r²SCAN+rVV10//rev-vdW-DF2 run on reaction Al(dmap)Cl2* → AlCl2* + dmap* on Al/Cu-terminated θ-CuAl2(101), dmap: 1-dimethylamino-2-propoxide (remark: this method puts whole depositions too far uphill) finished: reaction energy at infinite separation of the adsorbed species = 0.77 eV